crystal  case  theory  remark  stable defect charge at EF = 0, with EF measured from the VBM of bixbyite In₂O₃ [e]  q_stable (EF = E_CBM of bixbyite In₂O₃) [e]
an In vacancy with added H near the interface of amorphous Al2O3 on bixbyite In2O3(001)  3.7 Å into the bixbyite In2O3 from interface 1  HISS  one site in one model; shallow levels aren't counted  2  -2